Relaxed structures from a DFT study of the Si vacancy at the Frank partial of vacancy type in Si (Fd-3m)

They can include metastable forms and reference structures, such as a clean host or a free molecule. Learned potentials proposed many of the starting structures, and made any amorphous part.

The defect in the dipole's cell (Si615, charge +1, net moment 1 μB), relaxed in r2SCAN:
615
Lattice="21.269 -20.057 -2.2998 19.0102 20.057 1.6686 0 0 15.3992" pbc="T T T"
Si 34.03 -6.05 -0.573
Si 34.032 -3.655 -0.585
Si 29.587 -3.144 -0.59
Si 36.266 -2.792 -0.6
Si 31.851 -7.046 -0.532
Si 22.986 -13.385 -0.359
Si 23.02 -11.032 -0.366
Si 29.711 -10.6 -0.446
Si 25.25 -10.161 -0.396
Si 25.287 -7.801 -0.401
Si 20.73 -7.302 -0.363
Si 27.481 -6.809 -0.443
Si 20.73 -4.995 -0.364
Si 27.521 -4.433 -0.437
Si 16.354 -4.168 -0.35
Si 22.929 -4.218 -0.379
Si 18.63 -1.132 -0.38
Si 18.416 -17.28 -0.321
Si 20.694 -16.526 -0.336
Si 20.727 -14.175 -0.335
Si 16.154 -13.336 -0.29
Si 16.182 -10.973 -0.29
Si 18.466 -10.349 -0.327
Si 18.49 -8.03 -0.34
Si 14.02 -6.884 -0.295
Si 14.045 -4.547 -0.334
Si 22.745 -1.94 -0.325
Si 24.836 -1.092 -0.299
Si 11.752 -9.724 -0.19
Si 11.73 -7.331 -0.162
Si 24.777 1.177 -0.209
Si 7.359 -6.052 -0.083
Si 7.394 -3.633 -0.042
Si 9.666 -2.885 -0.048
Si 0.559 0.393 0.037
Si 2.811 -0.379 0.052
Si 7.315 0.439 0.131
Si 27.029 1.444 0.087
Si 9.554 -0.348 0.241
Si 30.588 0.357 1.181
Si 32.886 -2.875 1.342
Si 13.199 -1.365 1.265
Si 32.86 -0.443 1.271
Si 39.679 -0.38 1.321
Si 37.421 0.392 1.312
Si 30.704 -6.305 1.397
Si 30.698 -3.86 1.371
Si 15.478 -1.138 1.42
Si 30.546 2.869 1.395
Si 32.829 3.636 1.395
Si 32.884 6.051 1.421
Si 26.362 -13.258 1.537
Si 26.391 -10.881 1.523
Si 28.573 -9.884 1.484
Si 28.61 -7.493 1.478
Si 24.119 -7.141 1.532
Si 24.129 -4.812 1.532
Si 26.323 -3.906 1.507
Si 15.464 1.127 1.517
Si 28.53 7.335 1.495
Si 28.515 9.732 1.525
Si 21.849 -17.287 1.584
Si 24.11 -16.49 1.572
Si 17.299 -14.131 1.622
Si 24.132 -14.127 1.562
Si 19.579 -13.426 1.594
Si 19.614 -11.086 1.591
Si 21.868 -10.317 1.564
Si 15.074 -10.129 1.641
Si 21.895 -7.982 1.556
Si 15.092 -7.774 1.625
Si 17.389 -7.253 1.589
Si 17.426 -4.951 1.576
Si 19.65 -4.222 1.567
Si 12.975 -3.652 1.588
Si 19.643 -1.915 1.559
Si 26.113 -1.618 1.558
Si 21.79 -1.131 1.612
Si 17.576 1.949 1.593
Si 23.906 4.214 1.597
Si 26.187 4.646 1.612
Si 26.231 6.966 1.596
Si 21.778 8.047 1.64
Si 21.795 10.366 1.644
Si 24.075 10.991 1.612
Si 24.092 13.351 1.625
Si 12.79 -10.702 1.715
Si 21.773 1.169 1.685
Si 17.361 4.225 1.668
Si 12.777 4.412 1.733
Si 19.557 5.009 1.654
Si 19.543 7.315 1.665
Si 14.991 7.801 1.709
Si 15.022 10.161 1.718
Si 17.248 11.041 1.685
Si 17.278 13.393 1.69
Si 19.532 14.188 1.665
Si 19.56 16.538 1.678
Si 21.834 17.294 1.666
Si 8.415 -6.995 1.825
Si 10.661 -6.369 1.787
Si 10.669 -3.948 1.834
Si 23.93 1.933 1.767
Si 12.802 6.789 1.752
Si 10.559 10.601 1.778
Si 3.975 -3.548 1.914
Si 6.248 -2.801 1.901
Si 3.988 2.801 1.948
Si 10.693 3.142 1.93
Si 6.226 3.66 1.936
Si 6.235 6.054 1.909
Si 8.415 7.052 1.877
Si 6.196 -0.388 2.031
Si 3.955 0.408 1.986
Si 27.4 0.247 2.156
Si 10.577 0.676 2.225
Si 29.467 -0.552 3.112
Si 12.627 -0.116 3.133
Si 36.268 -2.792 3.244
Si 36.268 -0.399 3.223
Si 34.011 0.396 3.198
Si 31.857 -7.06 3.303
Si 34.031 -6.053 3.273
Si 34.036 -3.657 3.26
Si 29.52 -3.088 3.286
Si 33.99 2.81 3.296
Si 36.269 3.561 3.277
Si 29.71 -10.6 3.403
Si 25.285 -7.801 3.449
Si 27.475 -6.804 3.413
Si 27.498 -4.428 3.432
Si 16.475 -1.9 3.365
Si 14.251 1.582 3.436
Si 29.402 3.767 3.362
Si 29.503 6.27 3.399
Si 31.777 6.937 3.357
Si 18.418 -17.28 3.523
Si 20.695 -16.525 3.51
Si 20.728 -14.175 3.513
Si 22.987 -13.385 3.49
Si 23.021 -11.032 3.482
Si 18.484 -10.324 3.519
Si 25.251 -10.161 3.453
Si 18.52 -7.995 3.508
Si 20.77 -7.247 3.484
Si 20.797 -4.919 3.483
Si 14.044 -4.548 3.514
Si 16.353 -4.169 3.497
Si 23.019 -4.101 3.47
Si 22.928 -1.773 3.526
Si 18.62 -1.132 3.465
Si 25.102 -0.917 3.525
Si 18.591 1.167 3.522
Si 25.514 1.517 3.476
Si 27.009 3.539 3.523
Si 25.161 7.794 3.541
Si 25.165 10.136 3.533
Si 27.443 10.672 3.463
Si 16.163 -13.325 3.551
Si 16.195 -10.957 3.557
Si 14.019 -6.884 3.553
Si 20.74 1.94 3.585
Si 13.979 3.863 3.633
Si 20.657 4.247 3.572
Si 16.165 4.816 3.604
Si 22.872 4.968 3.554
Si 16.159 7.144 3.626
Si 22.878 7.269 3.562
Si 18.382 7.996 3.597
Si 18.4 10.329 3.604
Si 13.878 10.882 3.648
Si 20.652 11.102 3.576
Si 13.904 13.26 3.645
Si 20.68 13.441 3.584
Si 16.13 14.135 3.618
Si 22.957 14.146 3.559
Si 16.148 16.499 3.619
Si 18.405 17.3 3.605
Si 11.752 -9.726 3.655
Si 11.729 -7.333 3.684
Si 11.664 7.486 3.689
Si 11.7 9.876 3.689
Si 7.36 -6.052 3.767
Si 7.394 -3.634 3.808
Si 9.666 -2.886 3.802
Si 9.547 3.889 3.849
Si 9.556 6.32 3.8
Si 2.811 -0.379 3.898
Si 0.558 0.392 3.88
Si 7.363 2.875 3.864
Si 7.315 0.439 3.982
Si 9.553 -0.349 4.092
Si 13.198 -1.367 5.114
Si 32.889 -0.441 5.101
Si 30.594 0.357 5.084
Si 37.429 0.392 5.148
Si 30.713 -6.326 5.222
Si 30.721 -3.894 5.179
Si 32.895 -2.876 5.182
Si 39.684 -0.38 5.164
Si 32.831 3.638 5.228
Si 28.572 -9.884 5.334
Si 28.609 -7.495 5.328
Si 15.478 -1.14 5.268
Si 30.541 2.875 5.268
Si 32.891 6.058 5.265
Si 28.537 7.336 5.341
Si 21.848 -17.287 5.432
Si 24.11 -16.49 5.422
Si 24.132 -14.127 5.412
Si 19.581 -13.422 5.44
Si 26.362 -13.258 5.386
Si 19.617 -11.081 5.438
Si 26.391 -10.881 5.373
Si 21.872 -10.309 5.409
Si 21.903 -7.972 5.405
Si 17.41 -7.231 5.435
Si 24.128 -7.125 5.378
Si 17.444 -4.933 5.418
Si 24.139 -4.79 5.396
Si 19.67 -4.21 5.408
Si 26.319 -3.838 5.37
Si 12.975 -3.654 5.437
Si 19.669 -1.905 5.381
Si 21.822 -1.129 5.438
Si 15.463 1.125 5.364
Si 21.913 1.169 5.437
Si 17.575 1.948 5.436
Si 24.129 1.88 5.43
Si 28.514 9.732 5.367
Si 17.3 -14.127 5.467
Si 15.111 -10.088 5.489
Si 15.117 -7.743 5.472
Si 26.205 -1.519 5.488
Si 17.365 4.224 5.515
Si 23.941 4.173 5.476
Si 26.22 4.573 5.496
Si 19.562 5.008 5.501
Si 26.253 6.912 5.45
Si 19.545 7.314 5.516
Si 21.781 8.043 5.492
Si 21.797 10.363 5.494
Si 17.246 11.042 5.534
Si 24.076 10.989 5.466
Si 24.093 13.35 5.476
Si 17.276 13.395 5.537
Si 19.531 14.189 5.514
Si 19.558 16.539 5.525
Si 21.833 17.294 5.515
Si 12.837 -10.641 5.564
Si 10.661 -6.37 5.635
Si 12.775 4.415 5.582
Si 12.799 6.793 5.601
Si 14.989 7.803 5.558
Si 15.02 10.163 5.566
Si 10.561 10.592 5.62
Si 8.415 -6.998 5.674
Si 10.669 -3.95 5.683
Si 8.414 7.052 5.726
Si 3.975 -3.547 5.763
Si 6.248 -2.801 5.75
Si 3.954 0.408 5.834
Si 3.988 2.801 5.797
Si 10.693 3.142 5.78
Si 6.225 3.659 5.785
Si 6.234 6.054 5.759
Si 6.196 -0.387 5.881
Si 27.907 0.014 6.061
Si 10.575 0.676 6.074
Si 29.804 -0.821 7.044
Si 12.625 -0.116 6.98
Si 34.047 0.393 7.031
Si 34.033 -6.055 7.122
Si 34.04 -3.66 7.106
Si 36.272 -2.793 7.091
Si 36.293 -0.399 7.062
Si 33.996 2.81 7.136
Si 36.273 3.564 7.12
Si 31.856 -7.056 7.151
Si 29.647 -3.237 7.158
Si 16.496 -1.894 7.205
Si 29.614 3.993 7.219
Si 29.622 6.407 7.249
Si 31.865 7.026 7.207
Si 22.986 -13.382 7.338
Si 23.021 -11.028 7.33
Si 29.709 -10.599 7.253
Si 25.25 -10.157 7.301
Si 25.288 -7.795 7.299
Si 20.746 -7.287 7.336
Si 27.475 -6.791 7.26
Si 20.749 -4.978 7.336
Si 27.517 -4.409 7.283
Si 16.363 -4.162 7.342
Si 22.952 -4.198 7.329
Si 18.646 -1.132 7.297
Si 18.657 1.168 7.325
Si 14.249 1.583 7.28
Si 27.444 10.668 7.311
Si 18.419 -17.278 7.371
Si 20.695 -16.524 7.359
Si 20.728 -14.172 7.361
Si 16.178 -13.32 7.404
Si 16.198 -10.956 7.407
Si 18.481 -10.336 7.37
Si 18.505 -8.015 7.358
Si 14.028 -6.874 7.402
Si 14.053 -4.539 7.362
Si 22.834 -1.914 7.363
Si 24.954 -1.082 7.406
Si 20.823 1.938 7.362
Si 27.318 3.7 7.427
Si 20.654 4.238 7.419
Si 16.167 4.817 7.45
Si 22.863 4.944 7.407
Si 22.892 7.25 7.399
Si 25.173 7.773 7.386
Si 18.381 7.996 7.445
Si 25.17 10.12 7.378
Si 20.652 11.103 7.424
Si 20.679 13.442 7.432
Si 22.956 14.147 7.409
Si 11.763 -9.709 7.507
Si 11.737 -7.321 7.535
Si 24.948 1.184 7.49
Si 13.98 3.864 7.48
Si 16.158 7.144 7.474
Si 11.663 7.487 7.539
Si 11.699 9.877 7.538
Si 18.399 10.329 7.452
Si 13.878 10.881 7.497
Si 13.904 13.258 7.493
Si 16.13 14.135 7.466
Si 16.148 16.498 7.465
Si 18.405 17.3 7.453
Si 7.36 -6.052 7.615
Si 9.556 6.32 7.65
Si 7.394 -3.634 7.657
Si 9.666 -2.886 7.651
Si 2.81 -0.378 7.747
Si 0.558 0.393 7.727
Si 7.362 2.875 7.714
Si 9.546 3.889 7.699
Si 7.315 0.439 7.833
Si 27.22 1.408 7.778
Si 9.556 -0.348 7.944
Si 30.785 0.35 8.904
Si 32.926 -2.883 9.043
Si 13.208 -1.364 8.959
Si 32.999 -0.443 8.967
Si 39.688 -0.379 9.014
Si 37.437 0.394 8.999
Si 30.732 -6.358 9.101
Si 30.769 -3.946 9.084
Si 15.488 -1.139 9.107
Si 30.613 2.907 9.1
Si 32.879 3.655 9.087
Si 32.914 6.077 9.118
Si 26.36 -13.257 9.235
Si 26.389 -10.88 9.222
Si 28.57 -9.882 9.183
Si 28.609 -7.491 9.178
Si 24.126 -7.133 9.233
Si 24.135 -4.804 9.245
Si 26.323 -3.849 9.228
Si 19.653 -1.916 9.234
Si 15.489 1.127 9.189
Si 17.607 1.946 9.246
Si 28.553 7.364 9.195
Si 28.524 9.75 9.221
Si 21.844 -17.287 9.284
Si 24.106 -16.489 9.272
Si 17.31 -14.124 9.322
Si 24.13 -14.126 9.261
Si 19.587 -13.422 9.293
Si 19.619 -11.082 9.29
Si 21.873 -10.313 9.262
Si 15.109 -10.092 9.34
Si 21.899 -7.98 9.258
Si 15.112 -7.746 9.323
Si 17.403 -7.238 9.285
Si 17.431 -4.94 9.27
Si 19.651 -4.222 9.262
Si 12.978 -3.65 9.286
Si 21.802 -1.144 9.285
Si 21.759 1.156 9.335
Si 23.95 4.197 9.333
Si 26.248 4.585 9.348
Si 19.557 5.003 9.347
Si 26.265 6.918 9.309
Si 21.786 8.036 9.329
Si 21.799 10.357 9.336
Si 24.078 10.985 9.309
Si 24.093 13.347 9.322
Si 12.835 -10.642 9.415
Si 26.114 -1.553 9.368
Si 23.902 1.925 9.399
Si 17.363 4.219 9.36
Si 12.776 4.413 9.431
Si 12.8 6.792 9.45
Si 19.548 7.31 9.359
Si 14.989 7.801 9.407
Si 15.02 10.162 9.415
Si 17.246 11.042 9.383
Si 17.276 13.395 9.386
Si 19.531 14.189 9.362
Si 19.558 16.54 9.374
Si 21.832 17.296 9.363
Si 8.418 -6.991 9.524
Si 10.664 -6.365 9.486
Si 10.672 -3.946 9.532
Si 10.561 10.595 9.469
Si 3.973 -3.546 9.612
Si 6.247 -2.801 9.6
Si 3.985 2.801 9.647
Si 10.694 3.142 9.629
Si 6.224 3.659 9.636
Si 6.233 6.054 9.609
Si 8.413 7.052 9.576
Si 6.193 -0.388 9.732
Si 3.95 0.408 9.686
Si 27.711 0.151 9.787
Si 10.588 0.675 9.926
Si 29.716 -0.688 10.734
Si 12.647 -0.109 10.828
Si 36.284 -2.793 10.948
Si 36.322 -0.398 10.929
Si 34.095 0.402 10.903
Si 31.871 -7.078 11.019
Si 34.041 -6.059 10.977
Si 34.057 -3.664 10.966
Si 29.596 -3.16 10.969
Si 34.02 2.818 10.997
Si 36.289 3.569 10.977
Si 29.711 -10.602 11.101
Si 27.476 -6.799 11.115
Si 27.511 -4.42 11.132
Si 16.48 -1.9 11.056
Si 18.625 -1.135 11.147
Si 14.283 1.584 11.121
Si 29.614 3.978 11.058
Si 29.62 6.399 11.095
Si 31.863 7.025 11.058
Si 18.418 -17.279 11.232
Si 20.695 -16.525 11.215
Si 20.728 -14.175 11.216
Si 22.986 -13.386 11.191
Si 23.02 -11.033 11.183
Si 18.476 -10.342 11.22
Si 25.25 -10.162 11.153
Si 18.497 -8.023 11.209
Si 25.286 -7.802 11.151
Si 20.737 -7.298 11.186
Si 20.736 -4.991 11.186
Si 14.045 -4.544 11.213
Si 16.352 -4.168 11.194
Si 22.936 -4.213 11.175
Si 22.776 -1.932 11.229
Si 18.573 1.165 11.196
Si 20.713 1.94 11.245
Si 25.17 7.788 11.232
Si 25.17 10.131 11.226
Si 27.446 10.678 11.162
Si 16.174 -13.324 11.256
Si 16.193 -10.961 11.258
Si 14.023 -6.879 11.253
Si 24.882 -1.102 11.275
Si 27.311 3.691 11.282
Si 13.981 3.861 11.328
Si 20.65 4.245 11.266
Si 16.165 4.812 11.296
Si 22.861 4.975 11.25
Si 16.16 7.14 11.321
Si 22.884 7.271 11.254
Si 18.383 7.994 11.29
Si 18.399 10.327 11.3
Si 13.879 10.88 11.347
Si 20.652 11.1 11.268
Si 13.906 13.257 11.343
Si 20.679 13.44 11.279
Si 16.131 14.135 11.316
Si 22.956 14.148 11.255
Si 16.15 16.498 11.315
Si 18.407 17.3 11.303
Si 11.759 -9.713 11.358
Si 11.733 -7.324 11.386
Si 24.855 1.163 11.369
Si 11.664 7.487 11.387
Si 11.7 9.878 11.388
Si 7.361 -6.051 11.467
Si 7.395 -3.633 11.508
Si 9.668 -2.885 11.501
Si 9.547 3.889 11.548
Si 9.556 6.319 11.498
Si 2.805 -0.379 11.6
Si 0.551 0.393 11.584
Si 7.363 2.875 11.563
Si 7.317 0.439 11.68
Si 27.118 1.407 11.651
Si 9.558 -0.349 11.791
Si 30.722 0.36 12.703
Si 13.211 -1.363 12.813
Si 32.952 -0.435 12.788
Si 30.721 -6.33 12.934
Si 30.738 -3.9 12.898
Si 32.91 -2.873 12.881
Si 39.684 -0.38 12.879
Si 37.431 0.393 12.873
Si 30.601 2.905 12.945
Si 32.87 3.653 12.937
Si 28.574 -9.888 13.032
Si 28.616 -7.5 13.023
Si 15.492 -1.139 12.968
Si 32.909 6.073 12.968
Si 28.546 7.357 13.041
Si 21.848 -17.287 13.136
Si 24.11 -16.49 13.123
Si 24.132 -14.126 13.113
Si 19.578 -13.428 13.145
Si 26.362 -13.258 13.087
Si 19.611 -11.089 13.142
Si 26.391 -10.881 13.073
Si 21.868 -10.319 13.113
Si 21.892 -7.986 13.108
Si 17.395 -7.245 13.137
Si 24.12 -7.14 13.082
Si 17.423 -4.947 13.122
Si 24.124 -4.813 13.09
Si 19.641 -4.227 13.112
Si 26.311 -3.859 13.075
Si 12.977 -3.649 13.137
Si 19.617 -1.922 13.09
Si 21.755 -1.145 13.143
Si 15.476 1.126 13.065
Si 17.588 1.947 13.137
Si 28.52 9.745 13.07
Si 17.296 -14.132 13.176
Si 15.101 -10.1 13.191
Si 15.105 -7.754 13.174
Si 26.076 -1.567 13.211
Si 21.692 1.155 13.192
Si 23.818 1.941 13.242
Si 17.357 4.222 13.211
Si 23.929 4.21 13.175
Si 26.229 4.597 13.186
Si 19.548 5.008 13.192
Si 26.254 6.927 13.154
Si 19.543 7.315 13.211
Si 21.776 8.051 13.181
Si 21.795 10.368 13.188
Si 17.247 11.04 13.233
Si 24.074 10.996 13.155
Si 17.275 13.394 13.237
Si 24.092 13.354 13.171
Si 19.531 14.187 13.212
Si 19.557 16.538 13.225
Si 21.831 17.294 13.214
Si 12.827 -10.652 13.266
Si 10.663 -6.368 13.337
Si 12.778 4.412 13.28
Si 12.8 6.793 13.299
Si 14.991 7.8 13.256
Si 15.02 10.161 13.265
Si 10.567 10.58 13.328
Si 8.417 -6.995 13.376
Si 10.671 -3.947 13.384
Si 6.248 -2.8 13.45
Si 8.414 7.051 13.425
Si 3.974 -3.547 13.463
Si 3.951 0.408 13.534
Si 3.985 2.802 13.496
Si 10.694 3.142 13.479
Si 6.224 3.66 13.485
Si 6.233 6.054 13.458
Si 6.195 -0.387 13.58
Si 27.661 0.14 13.653
Si 10.58 0.675 13.774
Si 29.681 -0.677 14.559
Si 12.632 -0.115 14.68
Si 36.267 -0.397 14.787
Si 34.009 0.393 14.764
Si 36.269 3.56 14.832
Si 16.484 -1.899 14.92
Si 33.99 2.81 14.855
Si 29.588 3.967 14.903
Si 29.606 6.389 14.944
Si 31.85 7.014 14.908
Si 14.257 1.583 14.982
Si 27.443 10.671 15.014
Si 18.596 1.168 15.076
Si 20.742 1.947 15.14
Si 27.278 3.718 15.122
Si 20.633 4.249 15.114
Si 22.833 4.985 15.086
Si 22.873 7.281 15.103
Si 25.154 7.805 15.071
Si 18.382 7.996 15.144
Si 25.163 10.143 15.072
Si 20.652 11.103 15.123
Si 20.679 13.442 15.132
Si 22.956 14.147 15.107
Si 13.98 3.864 15.18
Si 16.167 4.816 15.152
Si 16.159 7.143 15.173
Si 11.665 7.485 15.242
Si 11.701 9.874 15.248
Si 18.399 10.329 15.152
Si 13.88 10.879 15.2
Si 13.907 13.257 15.2
Si 16.132 14.134 15.17
Si 16.151 16.498 15.173
Si 18.407 17.299 15.158
Si 9.556 6.32 15.349
Si 7.363 2.876 15.412
Si 9.547 3.889 15.398
